Calculated properties

Calculations on As incorporated on the Hf sublattice in monoclinic HfO₂ (net magnetization 0 μB (q = -3), 1 μB (q = -4)) with DD-r2SCAN (remark: one charge is never the lowest (negative U); the same atoms are lower as another defect; a lower electronic state was found; it has rearranged away from the named sites; the host also self-traps holes; such values missed their lab check) yield a vertical luminescence energy for valence-band hole capture, initial defect charge -4 of 2.99 eV.